| Compound | Space group | Case | Functional | Remark | Result |
|---|---|---|---|---|---|
| ZnO | - | Mo substituting for Zn, charge state +2, 2 unpaired electrons, free-carrier scattering neglected, defect concentration 1 × 10²⁰ cm⁻³, directionally averaged | r²SCAN + T-matrix and Boltzmann transport | this method missed its lab check on dopants that give free carriers; leaves out scattering by the defect's spin or reorientation; rough, as an atom is too loosely held to be harmonic; its structure depends on the supercell's size | lattice thermal conductivity κL at 300 K in the mass-only approximation for defect scattering 44.9 W/mK |
| GaN | - | interstitial B, N_defect = 1e20 cm^-3, charge state +1, free-carrier scattering omitted | PBEsol (partly with r²SCAN force constants) + T-matrix and Boltzmann transport | the same calculation in r2SCAN missed its lab check on dopants that give free carriers; the defect's scattering is probably a little low | lattice thermal conductivity perpendicular to the c axis at 300 K 113 W/mK; c-axis lattice thermal conductivity κL at 300 K 106 W/mK |
| 4H-SiC | - | interstitial Ta, polytype 4H, defect charge +3, excl. free-carrier scattering, directional avg. | r²SCAN + T-matrix and Boltzmann transport | this method missed its lab check on dopants that give free carriers; the defect's scattering is probably a little low; rough, as it's largely extrapolated to long waves | lattice thermal conductivity at 300 K for a defect concentration of 1 × 10²¹ cm⁻³ 29.5 W/mK |
| bixbyite In2O3 | Ia-3 | Se on O's site, charge +4, Se relaxed off the site, like an interstitial beside a vacancy, no free-carrier scattering, 1e20 defects/cm³ | PBEsol (partly with r²SCAN force constants) + T-matrix and Boltzmann transport | the same calculation in r2SCAN missed its lab check on dopants that give free carriers; the defect's scattering is probably a little low | lattice thermal conductivity at 300 K with a boundary scattering length of 20 nm 2.58 W/mK; lattice thermal conductivity at 300 K with a boundary scattering length of 100 nm 3.53 W/mK; lattice thermal conductivity at 300 K with a boundary scattering length of 1000 nm 5.32 W/mK |